Simulation summary

[B3LYP-D4/C-PCM with 12 explicit outer waters] [Ga(C₆H₅O)(H₂O)₅]2+ (solvent: water), octahedral, singlet, ligand bound by 1 phenolic O; ligand, in any protonation state: phenolate: mean bond length from Ga to the ligand's phenolic O = 1.930 Å, average Ga–OH₂ bond length = 2.023 angstrom, number of hydrogen bonds accepted from the solute by outer-shell water molecules = 10, number of HOH···solute hydrogen bonds from the outer waters = 2